Calculated properties

With r2SCAN linear response, we obtain for Sr2NiN2 [I4/mmm] a Curie-Weiss temperature by linear response of -236 K.
Calculations on Na2WO4 [Fd-3m] with hybrid DFT (HSE06) yield a theoretical band gap of 6.76 eV.
Experiment gives SeCl4 (C2/c) a density of 2.6 g/cm³ (298 K). With r2SCAN+D4, we obtain for cubic selenium tetrachloride (SeCl₄) [I4̄3m, cubic] a density of 2.67 g/cm³ and an energy above competing phases of -226 meV/atom.
Calculations on tetragonal TaBr₄F [I4/m, tetragonal] with r2SCAN+rVV10 yield an energy above competing phases of 34 meV/atom.
With r2SCAN+rVV10, we obtain for Sr2CuAuAs2 [Pmm2] an energy of formation of -0.97 eV/atom.
Calculations on KV3O5 [P21] with r2SCAN+U yield a volume of 11.8 Å³/atom.
Calculations on NiCuZn3Sb3 [P3m1] with DFT (r2SCAN) yield a net moment of 0.00 μB/atom.
Calculations on rhombohedral sodium ferrite (NaFeO₂) [R32, rhombohedral] with the learned potential PET-OMATPES, at its own relaxed structure and not DFT's yield a volume, as a learned potential alone relaxes it of 16.32 Å³ per atom, a formation energy, as a learned potential alone relaxes it of -1.608 eV per atom and an energy above rivals, as a learned potential alone relaxes it of 122 meV per atom.